Compound  Case  Theory  Remark  Transition level above valence band of amorphous InGaZnO4 (+3/+2) [eV]
near-interface C_O plus H in an a-SiO2/a-InGaZnO4 stack  1.7 Å deep in a-InGaZnO4, measured from interface 1  HSE06  one site in one model; one charge is only metastable; the passivant doesn't stay bonded at the defect; includes a wider rearrangement of the stack; this method missed its lab check  3.22